r²SCAN run on rhombohedral V₅Ga₂C₃(10-11) surface in R-3m, #166 finished: surface energy = 2.32 J m-2
r²SCAN run on orthorhombic MoCr₂C(112) surface in Cmcm, #63, spin polarization neglected finished: surface energy = 3.09 J m-2
r2SCAN+U run on monoclinic SrLaMnSbO₆ in P2₁, #4 finished: atomic volume = 13.3 Å^3/atom
r2SCAN+rVV10 run on MgCr2F12 in R-3 finished: theoretical density = 3.36 g cm⁻³, formation energy with respect to competing phases = -2 meV per atom, E_coh = 4.06 eV per atom
r²SCAN run on orthorhombic Ba₂CdP₂ in Cmc2₁, #36 finished: theoretical band gap = 1.04 eV
r2SCAN+U run on monoclinic Cr₄Sn₃Ge(PO₄)₈ in Cm, #8 finished: theoretical density = 4.01 g cm⁻³, formation energy with respect to competing phases = 104 meV per atom
r2SCAN+rVV10 run on cubic CdZn₃Se₄ in P-43m, #215, neutral missing Cd atom, Cd-rich regime finished: E_form = 3.51 eV
HSE06, as a correction to r2SCAN+rVV10 run on hexagonal K₃P(10-10) surface in P6₃/mmc, #194 finished: HSE06 ionisation potential (IP) = 2.14 eV, depth of the HSE06 conduction band minimum below the vacuum level = 1.15 eV
r2SCAN+rVV10 run on tetragonal Ba₃Ta₂S₇ in I4/mmm, #139 finished: compression modulus = 81 GPa
r²SCAN run on orthorhombic Be₃₆(CPN)(CN₂)₃₅ in Fmm2, #42 finished: theoretical band gap = 3.24 eV
r²SCAN run on tetragonal MgPd₅Sb in P4/mmm, #123 finished: rigidity modulus = 51 GPa, E = 138 GPa
r²SCAN run on Ta3NbC4 in Cmmm, (201) surface finished: *CO adsorption energy ΔE from r2SCAN = -0.884 eV
r2SCAN+rVV10 run on La10Bi3Te3 in P-62m finished: rigidity modulus = 29 GPa, E = 75 GPa
r2SCANh run on monoclinic Ca₅MnO₆ in C2/m, #12 finished: atomic volume = 13.2 Å^3/atom
r2SCAN+rVV10 run on FeZrI6 in P-31c, (10-12) surface finished: surface energy = 0.25 J m-2
r2SCAN+U+rVV10 run on monoclinic CuV(PO₄)₂ in P2₁/m, #11 finished: atomic volume = 10.9 Å^3/atom
r²SCAN run on double perovskite La₂NiPtO₆ finished: magnetic moment per atom = 0.00 μB/atom
r2SCAN+rVV10 run on tetragonal La₄BiTe₃ in I4/mmm, #139, interstitial O finished: binding energy of a single interstitial O atom = 4.58 eV, relaxation volume Ω_rel of an interstitial oxygen atom = 5.7 Å³, O-induced change in net cell magnetic moment (one atom added) = 0.00 μB
r²SCAN run on ThCr2Si2-type SmCo₂Si₂ finished: enthalpy of formation = -0.73 eV per atom
r²SCAN run on orthorhombic Mg₁₃In₃(111) surface in Amm2, #38 finished: surface energy = 0.63 J m-2
r²SCAN run on hexagonal GdNi₅(21-30) surface in P6/mmm, #191 finished: surface energy = 2.15 J m-2
RPBE run on tetragonal PrCoGe(001) surface in P4/nmm, #129 (remark: on (001), with the saddle 0.11 eV below the gas) finished: RPBE activation energy for CO₂ dissociation from the gas phase = 0.00 eV
r2SCAN+rVV10 run on La4Al2O9 in P21/c finished: atomic volume = 15.7 Å^3/atom
r2SCAN+rVV10 run on cubic La₁₂Ni₆Pb in Im-3, #204 finished: degree of elongation of the equilibrium particle shape = 1, equilibrium morphology flatness = 1, surface energy weighted by Wulff facet area fractions = 1.02 J m-2, E_f of a 5 nm nanoparticle = -0.081 eV per atom, Wulff crystal sphericity = 0.98, {100} Wulff area fraction = 14.4 %